First-principles data

According to r2SCAN meta-GGA, Y$_4$Rh$_7$Si$_6$ [Im-3m] has an Y 4d electron count per atom (filled states) of 2.1, an yttrium 4d band centre (filled states only, Fermi level at zero) of -3.01 eV, a Rh 4d electron count per atom (filled states) of 8.3, a rhodium 4d band centre (filled states only, Fermi level at zero) of -2.86 eV, a Si 3p electron count per atom (filled states) of 2.8 and a silicon 3p band centre (filled states only, Fermi level at zero) of -3.30 eV.

At the r2SCAN meta-GGA level, SrRh$_4$Sb$_2$ [P4$_2$/mnm] shows a Rh 4d electron count per atom (filled states) of 8.4, a rhodium 4d band centre (filled states only, Fermi level at zero) of -2.54 eV, a Sb 5s electron count per atom (filled states) of 1.5, an antimony 5s band centre (filled states only, Fermi level at zero) of -10.49 eV, a Sb 5p electron count per atom (filled states) of 3.4 and an antimony 5p band centre (filled states only, Fermi level at zero) of -4.07 eV.

According to r2SCAN+U, Ba4LaPu3O12 [C2/m] has a Pu 6d electron count per atom (filled states) of 1.5, a mean energy of the filled plutonium 6d states measured from the valence band edge of -3.50 eV, a Pu 5f electron count per atom (filled states) of 4.8, a mean energy of the filled plutonium 5f states measured from the valence band edge of -1.54 eV, an O 2p electron count per atom (filled states) of 4.9 and a mean energy of the filled oxygen 2p states measured from the valence band edge of -2.66 eV.

At the r2SCAN meta-GGA level, Zr$_3$InN [P-1] shows a N 2p electron count per atom (filled states) of 4.0 and a nitrogen 2p band centre (filled states only, Fermi level at zero) of -5.09 eV.

According to r2SCAN meta-GGA, La$_5$Ru$_{19}$P$_{12}$ [P-62m] has a P 3p electron count per atom (filled states) of 3.3 and a phosphorus 3p band centre (filled states only, Fermi level at zero) of -4.88 eV.

At the r2SCAN meta-GGA level, BaIrPdGa2 [P4/nmm] shows a Ba 5p electron count per atom (filled states) of 5.9, a barium 5p band centre (filled states only, Fermi level at zero) of -13.22 eV, an Ir 5d electron count per atom (filled states) of 8.3, an iridium 5d band centre (filled states only, Fermi level at zero) of -2.32 eV, a Pd 4d electron count per atom (filled states) of 9.4 and a palladium 4d band centre (filled states only, Fermi level at zero) of -3.25 eV.

According to r2SCAN+U, Tl$_3$Cd$_2$NiF$_9$ [P-3m1] has a Ni 3d electron count per atom (filled states) of 8.1, a mean energy of the filled nickel 3d states measured from the valence band edge of -1.59 eV, a F 2p electron count per atom (filled states) of 5.7 and a mean energy of the filled fluorine 2p states measured from the valence band edge of -2.57 eV.

According to r2SCAN meta-GGA, Sr$_2$Pd$_4$Ga$_3$Bi [P-4m2] has a Bi 6s electron count per atom (filled states) of 1.7, a bismuth 6s band centre (filled states only, Fermi level at zero) of -11.32 eV, a Bi 6p electron count per atom (filled states) of 3.5 and a bismuth 6p band centre (filled states only, Fermi level at zero) of -3.26 eV.

According to r2SCAN meta-GGA, ZrCoIrZn [F-43m] has a Zn 3d electron count per atom (filled states) of 10 and a zinc 3d band centre (filled states only, Fermi level at zero) of -6.93 eV.

According to r2SCAN meta-GGA, LaYCo [P2$_1$/m] has a La 5d electron count per atom (filled states) of 2.6, a lanthanum 5d band centre (filled states only, Fermi level at zero) of -1.75 eV, a La 4f electron count per atom (filled states) of 0.2, a lanthanum 4f band centre (filled states only, Fermi level at zero) of -1.39 eV, an Y 4d electron count per atom (filled states) of 1.9 and an yttrium 4d band centre (filled states only, Fermi level at zero) of -1.43 eV.

At the r2SCAN+rVV10 level, In2(C2O4)3·6H2O [P21/c] shows a C 2p electron count per atom (filled states) of 1.8, a mean energy of the filled carbon 2p states measured from the valence band edge of -6.04 eV, an O 2p electron count per atom (filled states) of 4.8 and a mean energy of the filled oxygen 2p states measured from the valence band edge of -3.25 eV.

At the r2SCAN+U level, K$_2$Fe(SO$_4$)$_2$·2H$_2$O [P-1] shows a K 3p electron count per atom (filled states) of 6.0, a mean energy of the filled potassium 3p states measured from the valence band edge of -12.55 eV, a Fe 3d electron count per atom (filled states) of 6.2, a mean energy of the filled iron 3d states measured from the valence band edge of -3.13 eV, a H 1s electron count per atom (filled states) of 0.3 and a mean energy of the filled hydrogen 1s states measured from the valence band edge of -8.89 eV.

According to r2SCAN meta-GGA, CaRh2PdGa4 [R-3m] has a Ga 4p electron count per atom (filled states) of 2.2 and a gallium 4p band centre (filled states only, Fermi level at zero) of -3.51 eV.

According to r2SCAN meta-GGA, Sr$_4$CaYCu$_4$Ga$_2$O$_{14}$ [C2] has a Ga 4p electron count per atom (filled states) of 0.8, a gallium 4p band centre (filled states only, Fermi level at zero) of -3.31 eV, an O 2p electron count per atom (filled states) of 5.1 and an oxygen 2p band centre (filled states only, Fermi level at zero) of -2.67 eV.

According to r2SCAN meta-GGA, Rb$_4$Au$_3$Cd [Pmm2] has a Rb 4p electron count per atom (filled states) of 6.0, a rubidium 4p band centre (filled states only, Fermi level at zero) of -12.75 eV, an Au 5d electron count per atom (filled states) of 9.9, a gold 5d band centre (filled states only, Fermi level at zero) of -3.89 eV, a Cd 4d electron count per atom (filled states) of 10 and a cadmium 4d band centre (filled states only, Fermi level at zero) of -9.36 eV.

According to r2SCAN meta-GGA, Ti$_2$FeNiIr$_2$Al$_2$ [P-4m2] has a Ti 3d electron count per atom (filled states) of 2.9, a titanium 3d band centre (filled states only, Fermi level at zero) of -2.87 eV, a Fe 3d electron count per atom (filled states) of 7.0, an iron 3d band centre (filled states only, Fermi level at zero) of -1.77 eV, a Ni 3d electron count per atom (filled states) of 8.9 and a nickel 3d band centre (filled states only, Fermi level at zero) of -2.25 eV.